Relaxed structures from a DFT study of interstitial H in amorphous In-Sn oxide (In:Sn = 9:1)

They can include metastable forms and reference structures, such as a clean host or a free molecule. Learned potentials proposed many of the starting structures, and made any amorphous part.

A periodic cell (HIn54O93Sn6, charge +1), relaxed in r2SCAN:
154
Lattice="12.6583 0 0 0 12.6583 0 0 0 12.6583" pbc="T T T"
O 12.579 1.671 0.041
O 9.786 3.417 0.034
O 6.469 8.871 0.146
O 10.069 9.323 0.06
In 7.998 10.406 0.136
O 11.18 6.422 0.281
O 3.679 10.02 0.278
O 3.112 3.125 0.477
Sn 5.121 3.063 0.613
O 8.952 12.198 0.616
O 5.51 1.124 0.901
O 3.874 6.292 0.878
In 11.106 0.4 1.047
O 7.316 3.135 1.105
In 9.343 7.546 1.052
In 4.367 12.001 1.097
In 7.59 0.996 1.183
In 2.225 4.898 1.294
In 1.84 1.505 1.4
In 2.758 8.167 1.398
In 11.857 9.599 1.365
O 1.01 6.65 1.67
In 9.326 3.733 2.026
O 6.69 6.785 1.984
O 1.238 9.576 2.022
O 11.637 4.085 2.085
O 8.32 9.173 2.076
O 5.958 11.126 2.119
O 11.284 11.348 2.245
O 9.771 1.606 2.291
Sn 11.813 6.123 2.326
In 6.103 8.996 2.256
O 9.599 5.884 2.376
O 5.011 3.972 2.512
O 11.089 8.072 2.549
O 3.233 0.407 2.557
O 0.084 0.996 2.632
O 1.639 3.32 2.685
In 4.775 6.133 2.827
O 4.226 8.262 2.917
H 1.144 9.382 2.987
O 7.061 1.051 3.301
O 2.819 5.732 3.603
In 12.419 2.783 3.739
In 7.989 6.215 3.693
In 6.315 2.931 3.839
O 8.167 4.062 3.791
In 12.311 11.928 3.928
In 8.81 9.679 4.041
In 9.253 0.712 4.094
In 6.335 11.818 4.055
O 12.37 6.236 4.292
O 6.611 9.498 4.311
In 2.91 3.784 4.377
O 6.067 6.192 4.455
O 8.341 11.609 4.507
O 1.571 11.7 4.538
In 3.211 0.318 4.588
O 4.32 2.239 4.628
O 0.713 8.769 4.566
O 9.082 7.669 4.802
In 11.361 8.041 4.787
O 10.732 10.087 4.827
O 11.302 0.81 4.938
O 11.044 3.916 4.901
In 1.798 7.004 4.901
O 4.655 11.534 5.227
O 1.191 3.136 5.424
O 8.464 1.803 5.574
In 9.168 3.729 5.746
In 5.169 9.045 5.661
O 6.355 3.601 5.919
In 1.493 10.148 5.859
O 3.912 5.081 6.043
O 3.121 8.583 5.967
Sn 5.899 5.54 6.306
In 12.462 4.481 6.462
O 8.142 5.492 6.492
O 12.372 11.335 6.616
O 3.171 0.91 6.695
In 4.91 2.317 6.699
O 1.158 6.248 6.748
O 6.257 7.529 6.8
O 10.942 8.09 6.94
Sn 11.513 0.672 6.977
In 8.762 7.508 6.954
In 10.548 10.298 7.017
O 6.11 0.669 7.072
O 11.619 2.612 7.268
O 8.585 9.608 7.32
O 9.806 12.378 7.271
In 8.135 1.079 7.501
O 2.534 11.001 7.537
In 4.502 11.976 7.478
O 4.982 9.899 7.59
O 8.939 3.069 7.804
In 2.885 5.3 7.828
In 1.877 2.072 7.879
O 11.239 5.374 7.998
O 1.056 8.967 8.037
Sn 3.135 9.103 8.105
O 3.844 3.139 8.239
O 1.235 4.019 8.156
O 0.38 0.593 8.307
In 12.404 7.197 8.296
O 5.807 5.328 8.381
O 3.716 7.22 8.492
In 7.837 4.661 8.586
In 0.671 11.117 8.619
O 8.166 6.883 8.932
In 5.99 7.455 8.937
In 10.704 3.431 9.001
In 7.792 10.526 8.958
O 11.368 10.508 9.097
O 7.736 12.589 9.262
O 4.5 12.465 9.55
O 10.581 1.334 9.706
O 6.906 3.14 9.743
O 6.49 9.269 9.781
O 0.971 6.5 9.934
In 4.953 3.809 9.979
O 1.727 2.065 10.106
O 3.252 5.022 10.083
O 3.272 9.436 10.138
O 9.258 4.605 10.197
In 1.305 4.223 10.303
O 11.139 7.893 10.307
O 12.066 3.425 10.538
In 9.521 6.638 10.538
O 1.339 11.866 10.45
In 6.173 0.587 10.625
In 12.496 1.021 10.594
In 3.081 7.071 10.59
O 8.981 10.625 10.718
In 3.097 0.717 10.788
In 9.344 0.147 10.857
O 5.13 7.311 10.925
Sn 10.935 9.981 10.965
O 4.743 2.078 11.203
In 5.156 9.679 11.324
In 7.971 3.519 11.628
O 7.854 1.382 11.654
In 1.977 10.322 11.725
O 11.226 12.067 11.668
In 0.148 7.06 11.836
O 6.177 11.489 11.863
O 5.884 4.52 11.978
O 12.642 9.581 12.031
O 2.014 7.999 12.091
O 8.269 6.62 12.163
O 0.89 4.903 12.277
In 11.803 3.716 12.595
In 6.173 6.599 12.574
O 2.64 12.624 12.652

A periodic cell (HIn54O93Sn6, charge +1), relaxed in HSE06:
154
Lattice="12.6583 0 0 0 12.6583 0 0 0 12.6583" pbc="T T T"
O 2.621 0.077 0.036
O 12.466 1.646 0.022
O 9.776 3.499 0.035
O 6.453 8.888 0.143
O 10.059 9.376 0.095
In 7.993 10.414 0.128
O 3.642 10.082 0.23
O 11.202 6.499 0.299
O 3.143 3.142 0.442
Sn 5.145 3.062 0.61
O 8.903 12.143 0.817
O 5.471 1.107 0.901
O 3.849 6.288 0.887
In 10.979 0.391 0.97
O 7.317 3.079 1.046
In 9.354 7.579 1.054
In 7.532 0.956 1.183
In 2.234 4.922 1.216
In 4.279 12.018 1.152
In 1.892 1.594 1.415
In 2.725 8.149 1.396
In 11.861 9.632 1.381
O 1.039 6.648 1.685
In 9.33 3.738 2.021
O 11.646 4.149 2.05
O 6.657 6.78 1.971
O 8.287 9.146 2.102
O 1.232 9.556 2.056
O 5.872 11.127 2.127
In 6.085 9.009 2.242
O 11.449 11.442 2.209
O 9.808 1.632 2.299
Sn 11.822 6.176 2.293
O 9.589 5.901 2.351
O 5.048 3.975 2.491
O 11.086 8.107 2.543
O 3.193 0.433 2.605
O 0.171 1.196 2.633
O 1.703 3.441 2.646
In 4.766 6.146 2.82
O 4.221 8.271 2.853
H 1.123 9.348 3.013
O 7.039 1.068 3.297
In 7.972 6.205 3.65
In 12.457 2.959 3.689
O 2.872 5.808 3.71
In 6.312 2.937 3.841
O 8.171 4.059 3.767
In 12.52 12.153 3.78
In 6.33 11.83 4.029
In 9.297 0.669 4.061
In 8.74 9.637 4.081
O 12.35 6.274 4.254
O 6.56 9.498 4.314
In 2.926 3.842 4.381
O 6.069 6.134 4.446
O 8.322 11.603 4.448
In 3.258 0.359 4.627
O 4.307 2.286 4.646
O 0.683 8.787 4.607
O 1.624 11.742 4.609
O 9.029 7.614 4.816
In 11.322 8.034 4.791
O 11.313 0.718 4.933
O 11.041 3.934 4.921
In 1.753 7.034 4.919
O 10.609 9.989 4.902
O 4.694 11.605 5.248
O 1.177 3.229 5.343
O 8.528 1.772 5.539
In 9.162 3.709 5.731
In 5.165 9.04 5.694
O 6.393 3.577 5.911
In 1.448 10.169 5.886
O 3.113 8.613 5.974
O 3.971 4.971 6.111
Sn 5.933 5.515 6.305
In 12.475 4.43 6.487
O 8.146 5.46 6.525
O 3.182 0.935 6.72
In 4.907 2.362 6.713
O 12.363 11.29 6.672
O 1.175 6.22 6.751
O 6.219 7.5 6.803
Sn 11.539 0.629 6.955
In 8.777 7.476 6.963
O 10.937 8.04 6.962
In 10.533 10.27 7.035
O 6.093 0.716 7.116
O 11.625 2.566 7.248
O 9.829 12.368 7.296
In 8.137 1.046 7.437
O 8.583 9.566 7.359
In 4.495 12 7.493
O 4.965 9.929 7.58
O 2.521 10.999 7.558
O 8.935 3.033 7.793
In 2.901 5.284 7.834
In 1.927 2.023 7.98
O 11.285 5.334 8.005
O 1.279 3.972 8.145
O 1.064 8.953 8.056
Sn 3.134 9.105 8.094
O 0.396 0.574 8.307
O 3.875 3.089 8.31
In 12.429 7.168 8.261
O 5.827 5.296 8.382
O 3.71 7.218 8.485
In 7.846 4.624 8.589
In 0.66 11.101 8.645
O 8.158 6.864 8.929
In 5.982 7.407 8.942
In 10.714 3.406 8.973
In 7.757 10.47 8.973
O 11.364 10.48 9.126
O 7.726 12.544 9.205
O 4.487 12.472 9.574
O 10.63 1.334 9.685
O 6.921 3.138 9.78
O 6.431 9.237 9.759
O 0.962 6.498 9.921
In 4.966 3.812 10.01
O 3.243 5.018 10.076
O 3.276 9.407 10.126
O 1.724 2.049 10.158
O 9.265 4.591 10.18
In 1.288 4.235 10.284
O 11.106 7.881 10.349
O 12.063 3.439 10.518
In 9.499 6.618 10.528
O 1.328 11.847 10.48
In 6.197 0.565 10.607
In 12.502 0.999 10.61
In 3.087 7.067 10.575
In 9.353 0.11 10.684
O 8.964 10.598 10.708
In 3.129 0.741 10.839
O 5.127 7.277 10.93
Sn 10.911 9.957 10.98
O 4.797 2.068 11.208
In 5.154 9.691 11.328
O 7.925 1.294 11.634
In 7.993 3.45 11.614
O 11.14 12.048 11.645
In 1.956 10.253 11.669
In 0.126 7.077 11.793
O 6.247 11.462 11.802
O 5.886 4.525 11.989
O 12.623 9.572 12.042
O 2.006 7.984 12.075
O 8.279 6.692 12.158
O 0.86 4.905 12.255
In 11.795 3.694 12.573
In 6.198 6.602 12.565

A periodic cell (HIn54O93Sn6, charge -1), relaxed in r2SCAN:
154
Lattice="12.6583 0 0 0 12.6583 0 0 0 12.6583" pbc="T T T"
O 6.524 8.962 0.112
O 10.09 9.298 0.172
O 9.849 3.5 0.332
O 3.748 9.992 0.319
In 8.147 10.289 0.308
O 3.123 3.278 0.438
O 11.252 6.415 0.355
O 8.771 12.216 0.474
Sn 5.13 3.117 0.617
O 3.837 6.356 0.921
In 11.209 0.381 1.044
In 9.419 7.416 1.023
In 4.458 11.995 0.962
O 5.384 1.209 1.115
O 7.216 3.142 1.209
In 7.519 1.004 1.279
In 1.977 1.658 1.256
In 2.196 4.983 1.39
In 11.927 9.508 1.429
In 2.738 8.264 1.487
O 1.358 9.953 1.643
O 1.04 6.802 1.781
O 6.664 6.775 1.929
O 11.978 4.13 2.069
O 8.335 9.009 2.143
O 6.064 11.155 2.078
O 9.743 1.397 2.225
O 11.634 11.364 2.202
In 6.107 9.023 2.256
O 0.286 1.016 2.409
In 9.636 3.603 2.41
O 9.673 5.823 2.445
Sn 11.875 6.125 2.391
O 2.99 0.104 2.528
O 4.969 4.015 2.538
O 11.116 8.039 2.627
O 1.817 3.265 2.76
In 4.756 6.157 2.827
In 1.011 11.717 2.799
O 4.251 8.315 2.991
O 6.986 1.073 3.341
O 2.783 5.757 3.625
In 7.956 6.173 3.643
In 12.584 2.603 3.762
In 6.278 2.928 3.874
O 8.083 4.081 3.855
In 8.77 9.574 4.133
In 6.428 11.852 4.085
In 9.642 0.621 4.189
O 10.688 3.347 4.235
O 8.47 11.602 4.239
O 6.608 9.511 4.338
O 12.337 6.107 4.386
In 2.981 3.829 4.472
O 6.038 6.22 4.456
In 3.33 0.366 4.604
O 4.318 2.234 4.662
O 0.633 8.7 4.654
O 1.63 11.837 4.718
O 11.643 0.807 4.854
O 9.016 7.527 4.869
In 11.317 7.923 4.907
In 1.794 7.007 4.991
O 10.594 9.871 5.006
O 4.667 11.454 5.135
O 8.552 1.749 5.502
O 1.169 3.224 5.462
In 5.083 9.026 5.612
In 9.259 3.694 5.752
In 1.321 10.187 5.856
O 6.212 3.597 5.955
O 3.042 8.575 5.995
O 3.815 5.277 6.052
H 10.718 5.051 6.287
Sn 5.842 5.549 6.316
In 12.451 4.502 6.48
O 8.027 5.394 6.588
O 3.236 0.94 6.717
O 6.199 0.449 6.824
Sn 11.644 0.642 6.828
O 1.042 6.275 6.85
O 6.18 7.519 6.815
O 12.356 11.255 6.761
In 5.069 2.215 7
In 8.696 7.42 7.013
O 10.87 7.969 7.065
In 10.511 10.256 7.081
O 9.886 12.393 7.125
O 11.494 2.643 7.184
In 8.171 0.986 7.41
O 8.541 9.563 7.369
In 4.465 11.903 7.364
O 2.462 10.983 7.54
O 4.91 9.861 7.561
O 8.922 2.98 7.799
In 1.898 2.091 7.906
In 2.791 5.339 7.874
O 3.684 3.279 8.134
Sn 3.06 9.105 8.13
O 1.091 4.03 8.197
O 0.989 8.958 8.174
O 0.377 0.637 8.301
In 7.622 4.399 8.545
O 5.717 5.309 8.454
O 3.669 7.234 8.546
In 12.305 7.241 8.475
In 0.624 11.093 8.704
O 10.949 5.551 8.855
O 6.349 2.626 8.957
O 8.061 6.843 8.966
In 5.958 7.445 8.96
In 7.805 10.489 9.018
In 10.614 3.355 9.058
O 11.275 10.534 9.159
O 4.446 0.172 9.252
O 7.789 12.559 9.251
O 10.537 1.316 9.802
O 6.395 9.31 9.757
In 4.828 3.774 9.948
O 0.98 6.53 9.988
O 1.746 2.076 10.129
O 3.193 5.043 10.122
O 8.884 4.334 10.229
O 3.225 9.475 10.171
In 1.246 4.247 10.344
In 9.598 6.389 10.318
In 6.157 0.802 10.386
O 11.067 7.927 10.401
O 1.309 11.852 10.517
In 12.482 1.029 10.593
O 12.014 3.426 10.582
In 3.114 0.647 10.746
In 3.068 7.104 10.653
O 8.908 10.582 10.823
In 9.256 0.167 10.966
O 5.124 7.333 10.962
Sn 10.871 9.956 11.015
O 4.706 2.139 11.275
In 5.118 9.751 11.314
O 7.764 1.562 11.599
O 5.619 11.78 11.695
O 11.175 12.052 11.72
In 0.123 7.144 11.837
O 5.961 4.512 11.871
In 1.915 10.319 11.91
In 8.055 3.656 11.995
O 12.586 9.504 11.998
O 8.371 6.496 12.101
O 2.015 8.022 12.158
O 0.914 4.972 12.318
In 6.271 6.632 12.512
O 2.643 0.014 12.637
O 12.598 1.706 12.63
In 11.842 3.757 12.639

A periodic cell (HIn54O93Sn6, charge -1), relaxed in HSE06:
154
Lattice="12.6583 0 0 0 12.6583 0 0 0 12.6583" pbc="T T T"
O 2.571 0.064 0.034
O 6.501 9.043 0.097
O 10.128 9.292 0.182
O 9.832 3.564 0.312
O 3.706 9.997 0.307
In 8.21 10.223 0.303
O 3.155 3.282 0.448
O 11.281 6.419 0.368
O 8.626 12.184 0.404
Sn 5.155 3.113 0.605
O 3.802 6.356 0.947
In 9.461 7.412 1.026
In 4.383 12.014 0.981
In 11.251 0.395 1.054
O 5.376 1.199 1.088
O 7.243 3.091 1.167
In 7.486 0.974 1.31
In 1.987 1.702 1.282
In 2.208 4.986 1.366
In 11.955 9.513 1.443
In 2.726 8.251 1.487
O 1.364 9.928 1.694
O 1.05 6.778 1.796
O 6.646 6.801 1.909
O 11.938 4.139 2.071
O 8.326 9.008 2.141
O 5.974 11.173 2.09
O 9.719 1.355 2.171
In 6.091 9.056 2.239
O 11.682 11.378 2.181
O 0.3 1.044 2.423
In 9.579 3.603 2.372
O 9.655 5.832 2.44
Sn 11.884 6.129 2.39
O 5.024 4.04 2.492
O 2.984 0.144 2.553
O 11.126 8.043 2.613
O 1.808 3.322 2.731
In 4.751 6.17 2.822
In 1.042 11.738 2.785
O 4.261 8.321 2.953
O 6.931 1.103 3.35
In 7.94 6.183 3.626
In 12.552 2.645 3.733
O 2.803 5.791 3.686
O 8.056 4.091 3.843
In 6.236 2.954 3.882
In 8.748 9.596 4.128
In 6.426 11.868 4.064
In 9.669 0.656 4.171
O 10.598 3.225 4.172
O 8.475 11.632 4.152
O 6.591 9.535 4.335
O 12.302 6.138 4.37
In 2.932 3.86 4.486
O 6.035 6.202 4.455
In 3.331 0.396 4.613
O 4.273 2.286 4.643
O 0.616 8.689 4.729
O 1.663 11.816 4.699
O 11.646 0.8 4.884
O 8.982 7.54 4.861
In 11.297 7.931 4.9
In 1.761 7 5.025
O 10.555 9.861 5.022
O 4.689 11.525 5.145
O 1.097 3.291 5.38
O 8.565 1.717 5.513
In 5.099 9.018 5.628
In 9.235 3.672 5.728
In 1.335 10.202 5.856
O 6.211 3.595 5.964
O 3.058 8.57 5.993
O 3.835 5.245 6.095
H 10.743 4.964 6.231
Sn 5.846 5.548 6.32
In 12.466 4.442 6.573
O 8.035 5.389 6.598
O 3.235 0.965 6.7
Sn 11.671 0.628 6.846
O 6.166 7.513 6.819
O 12.369 11.245 6.774
O 6.211 0.475 6.873
O 1.043 6.225 6.874
In 5.082 2.223 7.03
In 8.712 7.423 7
O 10.877 7.957 7.062
In 10.53 10.25 7.092
O 11.513 2.605 7.24
O 9.922 12.388 7.177
In 8.197 0.957 7.41
O 8.565 9.565 7.379
In 4.464 11.921 7.351
O 4.898 9.882 7.542
O 2.469 10.97 7.541
O 8.938 2.957 7.797
In 2.806 5.313 7.892
In 1.995 2.007 8.053
Sn 3.068 9.089 8.112
O 3.722 3.274 8.176
O 1.153 3.954 8.216
O 1.01 8.939 8.182
O 0.398 0.611 8.327
In 7.64 4.38 8.521
O 5.759 5.322 8.463
O 3.677 7.226 8.544
In 12.318 7.229 8.472
In 0.645 11.074 8.711
O 10.957 5.539 8.84
O 6.369 2.66 8.968
O 8.082 6.914 8.951
In 5.973 7.449 8.969
In 7.825 10.448 9.032
In 10.613 3.329 9.082
O 4.396 0.343 9.152
O 11.312 10.504 9.173
O 7.781 12.515 9.256
O 6.35 9.343 9.749
O 10.559 1.314 9.875
In 4.855 3.804 9.964
O 0.984 6.505 9.985
O 3.2 5.042 10.13
O 1.784 2.018 10.213
O 8.872 4.364 10.217
O 3.223 9.438 10.154
In 6.15 0.845 10.309
In 9.6 6.407 10.286
In 1.269 4.217 10.361
O 11.089 7.912 10.411
O 1.336 11.807 10.529
In 12.509 1.004 10.622
O 12.028 3.44 10.582
In 3.081 7.101 10.641
In 3.214 0.585 10.829
O 8.94 10.534 10.812
In 9.252 0.136 10.97
O 5.139 7.321 10.967
Sn 10.9 9.941 11.022
O 4.748 2.179 11.277
In 5.081 9.784 11.307
O 7.759 1.54 11.524
O 5.232 11.891 11.547
In 0.131 7.116 11.823
O 11.153 12.026 11.753
In 8.055 3.583 11.947
O 6.005 4.527 11.886
In 1.911 10.261 11.874
O 12.597 9.486 12.017
O 8.399 6.626 12.066
O 2.015 7.991 12.149
O 0.911 4.947 12.319
In 6.322 6.647 12.494
O 12.557 1.717 12.636
In 11.829 3.76 12.637

A periodic cell (HIn54O93Sn6, charge -1), relaxed in r2SCAN:
154
Lattice="12.6583 0 0 0 12.6583 0 0 0 12.6583" pbc="T T T"
O 9.745 3.451 0.109
O 6.457 8.916 0.128
O 9.97 9.309 0.056
In 7.974 10.428 0.075
O 3.734 10.079 0.219
O 11.191 6.409 0.304
O 3.151 3.284 0.455
Sn 5.146 3.115 0.667
O 8.93 12.161 0.726
O 3.886 6.385 0.919
In 11.095 0.422 1.034
In 4.372 12.019 1.009
O 5.398 1.187 1.081
In 9.308 7.536 1.082
O 7.282 3.11 1.172
In 7.523 0.943 1.261
In 1.9 1.73 1.252
In 2.235 5.029 1.337
In 11.834 9.585 1.292
In 2.694 8.285 1.478
O 1.309 10 1.511
O 1.022 6.775 1.791
O 6.674 6.808 1.999
In 9.376 3.682 2.112
O 11.668 4.077 2.102
O 8.292 9.114 2.146
O 5.91 11.163 2.143
In 6.098 9.047 2.245
O 11.614 11.404 2.167
Sn 11.808 6.121 2.339
O 0.235 1.077 2.406
O 9.846 1.575 2.363
O 9.608 5.867 2.394
O 2.943 0.157 2.546
O 11.091 8.086 2.512
O 4.994 4.024 2.553
O 1.677 3.401 2.687
In 0.972 11.752 2.749
In 4.773 6.196 2.853
O 4.208 8.343 2.939
O 6.995 1.061 3.323
O 2.848 5.8 3.674
In 7.989 6.188 3.708
In 12.432 2.672 3.769
In 6.305 2.923 3.838
O 8.161 4.048 3.809
In 6.373 11.849 4.073
In 9.598 0.515 4.164
In 8.714 9.558 4.158
O 12.342 6.24 4.307
O 6.557 9.506 4.343
O 8.385 11.576 4.327
In 2.901 3.834 4.392
O 6.064 6.155 4.47
O 0.7 8.826 4.502
In 3.256 0.374 4.641
O 4.28 2.244 4.602
In 11.371 8.082 4.75
O 1.568 11.857 4.682
O 11.543 0.911 4.861
O 11.019 3.866 4.904
In 1.744 7.076 4.889
O 9.094 7.534 4.874
O 10.555 9.972 4.958
O 4.699 11.618 5.261
O 1.193 3.158 5.422
O 8.544 1.664 5.487
In 9.137 3.624 5.738
In 5.129 9.019 5.69
In 1.388 10.203 5.84
O 6.371 3.555 5.915
O 3.07 8.598 5.955
O 3.951 4.891 6.109
Sn 5.924 5.505 6.327
In 12.428 4.478 6.425
O 8.131 5.403 6.535
O 3.125 0.976 6.746
In 4.798 2.435 6.738
O 1.178 6.216 6.723
O 12.379 11.231 6.711
Sn 11.674 0.584 6.831
O 6.097 7.471 6.819
O 11.118 8.022 6.916
In 9.089 7.254 7.076
In 10.538 10.236 7.078
O 6.013 0.851 7.215
H 7.178 11.361 7.161
O 9.915 12.386 7.199
O 11.796 2.535 7.337
In 8.116 0.936 7.398
O 2.519 10.996 7.531
In 4.515 12.001 7.476
O 8.771 9.275 7.558
O 4.932 9.892 7.597
O 8.96 2.954 7.789
In 1.745 2.103 7.902
In 2.883 5.291 7.861
O 11.103 5.385 7.872
O 1.059 8.929 8.079
Sn 3.112 9.087 8.093
O 1.189 4.079 8.204
In 12.45 7.13 8.284
O 0.392 0.494 8.356
O 3.743 3.137 8.354
O 5.785 5.247 8.403
O 3.694 7.195 8.494
In 7.782 4.494 8.595
In 7.638 10.582 8.729
In 0.687 11.026 8.677
In 6.038 7.429 8.943
In 10.727 3.389 8.986
O 8.135 6.717 8.957
O 11.36 10.489 9.128
O 7.825 0.054 9.317
O 4.499 12.45 9.561
O 6.825 3.019 9.804
O 6.504 9.276 9.772
O 0.994 6.557 9.937
O 10.653 1.474 9.95
In 4.908 3.818 10.045
O 3.235 9.402 10.146
O 1.6 2.077 10.166
O 9.16 4.472 10.209
O 3.229 5.051 10.164
O 11.025 7.8 10.263
In 1.284 4.259 10.36
In 6.202 0.697 10.538
O 11.898 4.099 10.514
O 1.342 11.787 10.534
In 12.509 0.808 10.636
In 9.487 6.483 10.562
In 3.087 7.125 10.606
In 3.079 0.732 10.729
O 8.887 10.634 10.659
In 9.33 0.152 10.855
O 5.149 7.293 10.909
Sn 10.784 9.875 10.906
O 4.709 2.069 11.258
In 5.149 9.75 11.262
In 7.948 3.474 11.696
O 11.177 11.993 11.688
O 7.842 1.351 11.769
In 0.097 7.087 11.781
O 12.509 9.397 11.894
In 1.872 10.231 11.867
O 6.111 11.591 11.88
O 5.899 4.534 12.006
O 8.253 6.585 12.2
O 2.005 7.983 12.154
O 0.912 4.955 12.358
O 2.638 0.141 12.644
O 12.489 1.758 12.573
In 11.745 3.799 12.56
In 6.157 6.636 12.586

A periodic cell (HIn54O93Sn6, charge -1), relaxed in HSE06:
154
Lattice="12.6583 0 0 0 12.6583 0 0 0 12.6583" pbc="T T T"
O 2.663 0.183 0.029
In 7.971 10.444 0.048
O 9.728 3.614 0.119
O 6.463 8.94 0.129
O 9.965 9.356 0.074
O 3.721 10.101 0.172
O 11.23 6.482 0.344
O 3.211 3.276 0.452
Sn 5.201 3.132 0.666
O 3.857 6.364 0.934
O 8.887 12.123 0.852
In 10.979 0.367 0.987
O 5.407 1.183 1.03
In 4.399 12.001 0.993
O 7.3 3.077 1.113
In 9.354 7.559 1.083
In 7.506 0.939 1.262
In 2.238 5.017 1.279
In 11.852 9.598 1.296
In 2.102 1.74 1.398
In 2.674 8.255 1.473
O 1.323 9.992 1.517
O 1.065 6.743 1.837
O 6.639 6.798 1.988
In 9.403 3.706 2.124
O 11.688 4.097 2.102
O 5.903 11.151 2.147
O 11.671 11.442 2.115
In 6.103 9.044 2.244
O 8.283 9.055 2.185
Sn 11.832 6.141 2.34
O 0.366 1.128 2.409
O 9.868 1.599 2.37
O 9.621 5.896 2.4
O 5.052 4.026 2.538
O 11.127 8.114 2.522
O 3.032 0.141 2.58
O 1.751 3.465 2.675
In 1.01 11.784 2.71
In 4.76 6.199 2.854
O 4.212 8.346 2.879
O 6.942 1.077 3.313
In 12.428 2.668 3.747
In 7.974 6.205 3.668
O 8.161 4.065 3.79
O 2.899 5.844 3.786
In 6.302 2.935 3.857
In 6.369 11.855 4.059
In 9.6 0.53 4.16
In 8.691 9.572 4.164
O 12.323 6.263 4.304
O 8.381 11.594 4.294
In 2.887 3.871 4.422
O 6.534 9.519 4.356
O 6.067 6.14 4.468
O 4.246 2.271 4.619
O 0.67 8.818 4.587
O 1.601 11.838 4.643
In 3.27 0.375 4.674
In 11.344 8.077 4.763
O 11.537 0.897 4.862
O 11.014 3.851 4.897
In 1.725 7.089 4.921
O 9.047 7.541 4.869
O 10.52 9.951 4.985
O 4.724 11.652 5.279
O 1.16 3.18 5.356
O 8.547 1.679 5.471
In 9.137 3.635 5.725
In 5.132 9.037 5.721
In 1.383 10.234 5.845
O 6.374 3.559 5.91
O 3.076 8.619 5.965
O 3.98 4.841 6.165
Sn 5.935 5.504 6.323
In 12.438 4.423 6.426
O 8.131 5.406 6.547
In 4.799 2.453 6.74
O 1.192 6.184 6.733
O 12.369 11.241 6.72
Sn 11.665 0.587 6.834
O 3.135 0.974 6.765
O 6.084 7.466 6.826
O 11.069 7.987 6.931
In 9.012 7.302 7.045
In 10.536 10.238 7.088
O 6.009 0.872 7.211
H 7.095 11.346 7.162
O 9.907 12.394 7.197
O 11.767 2.521 7.316
In 8.105 0.951 7.37
O 8.754 9.309 7.543
O 2.498 10.993 7.545
In 4.524 12.015 7.496
O 4.898 9.906 7.606
O 8.947 2.963 7.774
In 2.89 5.274 7.875
O 11.184 5.333 7.889
In 1.808 2.05 7.993
O 1.049 8.919 8.093
Sn 3.09 9.086 8.09
O 1.235 4.018 8.193
In 12.46 7.103 8.239
O 0.398 0.495 8.348
O 3.781 3.098 8.395
O 5.8 5.245 8.399
O 3.678 7.194 8.497
In 7.794 4.503 8.591
In 7.589 10.566 8.71
In 0.674 11.028 8.688
O 8.117 6.739 8.941
In 6.009 7.41 8.948
In 10.731 3.383 8.964
O 11.357 10.462 9.127
O 7.782 0.045 9.273
O 4.486 12.473 9.576
O 10.666 1.427 9.845
O 6.856 3.056 9.833
O 6.463 9.263 9.753
O 0.963 6.535 9.927
In 4.926 3.823 10.06
O 3.221 9.379 10.14
O 1.603 2.051 10.214
O 9.182 4.501 10.185
O 3.222 5.044 10.155
In 1.271 4.258 10.346
O 10.992 7.81 10.309
O 11.923 3.954 10.521
In 9.441 6.514 10.544
In 6.211 0.68 10.56
In 12.488 0.804 10.644
In 3.077 7.116 10.6
O 8.86 10.62 10.636
O 1.318 11.779 10.558
In 9.337 0.132 10.707
In 3.102 0.749 10.784
O 5.136 7.284 10.925
Sn 10.769 9.888 10.915
O 4.751 2.072 11.246
In 5.144 9.735 11.262
O 11.097 11.949 11.629
O 7.919 1.303 11.742
In 7.985 3.441 11.673
In 0.064 7.106 11.741
In 1.865 10.197 11.843
O 12.498 9.403 11.901
O 6.114 11.58 11.868
O 5.915 4.551 12.007
O 1.985 7.958 12.144
O 8.265 6.664 12.199
O 0.886 4.926 12.345
O 12.251 1.678 12.556
In 11.749 3.74 12.57
In 6.184 6.643 12.581
